Computed values

Crystal & Symmetry & Case & Functional & Result \\
\hline
monoclinic Mg2SiGe2 & Cm & - & DFT-PBEsol & average nearest-neighbor distance at the 4-coordinate Mg site 2.794 Å \\
KCaI2Br & P1 & - & hybrid DFT (HSE06) & computed E_gap 5.18 eV \\
MgCdZn2O4 & I-4m2 & +2% biaxial strain in the (001) plane & DFT-PBEsol & total energy per atom referenced to zero strain 4.671 meV/atom; mean in-plane normal stress in the tension-positive convention 3.830 GPa \\
LiSnNO & R3m & - & rSCAN & computed minimum vertical band gap 1.345 eV \\
hexagonal molybdenum dinitride & P-6m2 & (0001) in-plane biaxial strain of -1% & DFT (r2SCAN) & total energy per atom referenced to zero strain 4.285 meV/atom; mean in-plane normal stress in the tension-positive convention -6.889 GPa \\
NiPdAu2Sn8 & I4/mmm & - & HSEsol & DOS near EF (about ±0.4 eV) 0.352 states/eV per atom \\
PtNi3Si2 & P4mm & - & DFT-PBEsol & ΔHf -0.63 eV atom⁻¹ \\
K2SiCl6 & Fm-3m & - & PET-OMat-S (machine-learned potential) & GH 6.85 GPa; Young's modulus (Voigt–Reuss–Hill average) 17.15 GPa; elastic stiffness c11 18.23 GPa; elastic stiffness c12 8.13 GPa; elastic stiffness c44 8.40 GPa; Poisson's ratio from the Hill-averaged bulk and shear moduli 0.252 \\
Li2ZnSnSTe3 & Cm & - & PET-OMat-S (machine-learned potential) & wavenumber of the lowest-lying optical phonon at the Brillouin zone centre (negative if imaginary) 51.11 cm-1 \\
rhombohedral ordered Sn0.1Ge0.3Si0.6 & R3m & (0001) in-plane biaxial strain of -1.2% & DFT (LDA) & total energy per atom referenced to zero strain 3.281 meV/atom; mean in-plane normal stress in the tension-positive convention -2.053 GPa \\
tetragonal CoPdP & P4/nmm & - & RPA@r2SCAN & ΔHf -0.51 eV atom⁻¹ \\
cubic Ca3PBr3 & Pm-3m & - & DFT (LDA) & compression modulus 48 GPa \\